Computed values

formula  space group  case  method  remark  result  measured
Hf4SSe7  P1, #1  Bi replacing Se (Bi_Se) (site 5 of 7), 1 out of 14  PBE+D3(BJ)  doubtful: the moment doesn't fit the electron count, so bands are partly filled on this k-mesh  net spin moment of the cell 0.734 μB; largest spin moment on one atom 0.159 μB  -
CoCu2  Fm-3m  (111) surface, 9.6 Å film  MEAM (force field)  doubtful: the cells may differ in a second way, such as a distortion that only some of them made, so their differences needn't come from the stated change  surface energy 0.37 J/m2  -
GeSi3O8(100) surface  Cmmm, #65  film thickness 9.1 Å  DFT-r2SCAN  -  ionization energy 8.14 eV  -
AgMg2GaS4  Pmn21, #31  -  PBE0@PBE  -  calculated widest gap near the Fermi level 4.118 eV; calculated gap between filled and empty levels 4.118 eV  -
silver(I) arsenate  P-43n, #218  -  DFT-PBE  doubtful  density of states within about 0.4 eV of the Fermi level 0.088 states/eV per atom  -
beryllium(11-20) surface  P63/mmc, #194  film thickness 10.2 Å  DFT-PBEsol  doubtful: it includes the strain energy of another functional's geometry  surface energy 2.27 J/m2  Be (hcp, P63/mmc): mean surface energy 1 J/m²
Cd2ZnSeTe2(11-20) surface  P3m1, #156  film thickness 4.4 Å  WC  doubtful: it includes the strain energy of another functional's geometry  surface energy 0.30 J/m2  -
CoCu(10-10) surface  P63/mmc, #194  film thickness 8.5 Å  DFT-PBEsol  -  mean distance to the nearest neighbour 2.413 Å; distance between the film's outermost nuclei 7.277 Å; shortest distance between two atoms 2.314 Å  -
SnGeSSe  R3m, #160  neutral native Se interstitial (Se_i), 28-atom supercell  DFT-r2SCAN  -  largest shift of a host atom 1.023 Å  -
RuIr  R-3m  (11-20) surface, 6.7 Å film  DFT-PBE  -  work function 4.42 eV  -
HfTi7Si8  Pm  Zr substituting for Ti (site 7 of 7), 1 in 14  DFT-r2SCAN  -  lattice constant a 5.049 Å; lattice constant b 3.660 Å; lattice constant c 13.20 Å; mean distance from the doped site to its 7 nearest neighbours 2.693 Å; change in volume per atom 1.338 %  -
TaNb3  Fm-3m  -  PET-OMAD-S (machine-learned potential)  -  shear modulus (Hill average) 20.84 GPa; Young's modulus (Hill average) 59.81 GPa; highest zone-centre vibration of the computed cell 206.1 cm⁻¹; energy of mixing from Nb and Ta in the Im-3m structure 4.155 meV/atom  -